First-principles data

When Al on Zr's site next to a vacancy of O in monoclinic ZrO2 [P21/c] (charge +2, spin 1/2, on the O site with 3 Zr at a mean 2.09 Å, about C1 symmetry, nucleus: Zr with 7 O at 2.04 to 2.28 Å, 4.73 Å from the atom with the most spin) is calculated with hybrid DFT (HSE06) (remark: the isotropic part lacks core polarization), the b(⁹¹Zr) (axial hf coupling, A∥ = a + 2b) is -1.12 MHz.